Simulation summary

Crystal  Space group  Functional  Calculated band gap [eV]
Ce4S5O3  P-43m  PBEsol  0.76